Calculations on the ligand transfer F* + HCl → Cl* + HF, which hands Cl to a top Si atom (originally bonded to 3 O and 1 F) on SiO2(101) (α-cristobalite) with 4.9 F nm⁻² (1.63 nm² cell) with HSE06-D3(BJ)//r2SCAN+rVV10 (remark: r2SCAN+rVV10 missed its lab check on barriers) yield a barrier height measured from the adsorbed state of 1.83 eV, a transition-state energy vs. reactants at infinite separation of 1.62 eV, an energy barrier of the back reaction from the adsorbed products of 1.38 eV and an effective activation energy E_a,eff (largest uphill climb from any state to a later one, desorption included) of 1.83 eV.

With RPBE ΔSCF on r2SCAN+rVV10 geometries, we obtain for an N atom (bonded to 2 C and Hf; one of 2 alike) of intact adsorbed HfCp(NMe2)3 on bare NiAl(110) surface (coverage 1.08 per nm²) (remark: not checked against measurements; the hole is probably overscreened in this small cell; a charge-transfer final state, so the main line may lie higher) a N 1s core-level shift relative to N bonded to 2 C and Hf in gas-phase HfCp(NMe2)3, with the work function of the adsorbate-free surface added of 1.02 eV.

Calculations on an O atom (bonded to 2 In and 1 Ga; 3.92 Å from the defect) at interstitial H (charge -1; as H on metal; nearest metals Zn at 1.7 Å, In at 2.0 Å, Ga at 2.4 Å, Zn at 3.0 Å and Ga at 3.1 Å) in amorphous InGaZnO4 (cooled at 3 K/ps) with HSE06 on r2SCAN geometries (remark: such values missed their lab check; a learned potential made the glass; usually not the lowest form at this charge; the sign means little, as η is near 1) yield a ¹⁷O quadrupolar coupling constant C_Q of 4.88 MHz.

With RPBE//rev-vdW-DF2, we obtain for the reaction CH2CC* → CHCC* + H* on Ru(10-11) (remark: not checked against measurements) a reaction energy with each species adsorbed separately of -0.10 eV.

Calculations on the reaction Ge-H* + SiMe3(NMe2) → Ge-SiMe3* + HNMe2 (SiMe3(NMe2) = (dimethylamino)trimethylsilane) on Si0.5Ge0.5(100), with OH on each dimer's Si and H on its Ge, on alternate sides of the row (1.22 nm² cell, gas at 10 Pa) with transition-state theory on ωB97M-V//r2SCAN+rVV10 (remark: r2SCAN+rVV10 missed its lab check on sticking probabilities; one random arrangement of the alloy; with estimated vibrations) yield a lg(k/s⁻¹) for the reaction starting from the adsorbed state, 250 °C of -0.5.

Calculations on Al(CH3)3 adsorbed on Al-terminated θ-CuAl2(001) precovered with 2.2 acac per nm² (1.83 nm² cell, acac: acetylacetonate) with rev-vdW-DF2 (remark: the layer has a lower arrangement that the search missed) yield an adsorbate Al–C bond length of 1.97 Å.

With r2SCAN+rVV10, we obtain for a substrate-free ZrO2 film with a thickness of 3 cation layers, cut parallel to the (101) plane of the polar Pca21 crystal (polar axis c, bare, faces named by its polarization as cut) (remark: not checked against measurements; the film left that phase as it relaxed, and what it became depends on the search; the k-mesh can miss a band edge) an IE (positive polar face) of 6.99 eV, an ionisation potential at the negatively polarised face of 6.99 eV, a P+ surface electron affinity of 3.18 eV, an electron affinity (negative polarization face) of 3.17 eV and a theoretical bandgap energy (counting any surface states) of 3.82 eV.

With LAK on r2SCAN geometries, we obtain for a Ga atom (bonded to 5 O; to 6 O without the defect; 2.34 Å from the defect) at an O vacancy holding one H (charge -1; as H on metal; the missing O was bonded to 2 In and 2 Ga; nearest metals In at 2.0 Å, In at 2.3 Å, Ga at 2.3 Å, Ga at 2.3 Å and In at 2.9 Å) in a-In–Ga–Zn–O with cation ratio In:Ga:Zn = 3:2:1 (remark: such values missed their lab check; a learned potential made the glass; it may ionize in a larger cell; metals trap two of the electrons, and in HSE06 such forms are almost never as stable as charge +1) a NQCC C_Q for Ga-71 of -8.6 MHz.

With r2SCAN+rVV10, we obtain for Sn(acac)2 adsorbed on α-Al2O3(0001), hydroxylated to 15.3 bridging OH per nm² (coverage 0.73 per nm², intact) a substrate deformation energy E_def,sub of 0.18 eV, an adsorbate deformation energy of 0.24 eV, an interaction energy between the distorted adsorbate and distorted surface of -1.85 eV and a nonlocal vdW term of the adsorption energy of -0.75 eV.

With DFT-HSE06, we obtain for a defect pair of a substitutional B dopant and a substitutional N dopant in Si (silicon) (charge -1, spin 1/2, about C3v symmetry, nucleus: N with 3 Si at 1.83 to 1.84 Å, part of the defect, 3.48 Å from the atom with the most spin) (remark: sensitive to the k-mesh) an a_iso(¹⁴N) of 27.3 MHz, a ¹⁴N dipolar HFCC A_dip (A∥ = A_iso + 2A_dip) of 0.27 MHz, a ¹⁴N NQCC of -3.35 MHz, a quadrupolar asymmetry parameter η_Q of 0.00, a Voronoi atomic spin population ρ of 0.028 electrons and a PAW-sphere s spin population of the atom of 0.008 electrons.

Calculations on (cyclopentadienyl)tris(dimethylamido)hafnium adsorbed on a full inhibitor layer of butyl(dimethylamino)dimethylsilane (bound by SiMe2(nBu)(NMe2) + H* → SiC6H15* + C2H7N; 2.5 per nm²) on a-HfO2 with an OH site density of 6.7 sites/nm² (1.19 nm² cell) with optB88-vdW//r2SCAN+rVV10 (remark: not checked against measurements; one patch of a glass that a learned potential made) yield a molecular ΔE_ads (negative for binding) of -1.07 eV.

With RPBE, we obtain for fluorine incorporated interstitially at the boundary between (113) twins in the C54 phase of TiSi2 (1.4 solute atoms per nm², with a the shortest axis and c the longest) (remark: not checked against measurements) a segregation energy from the same sort of site in bulk TiSi2 (negative if bound) at the most stable site of -2.38 eV.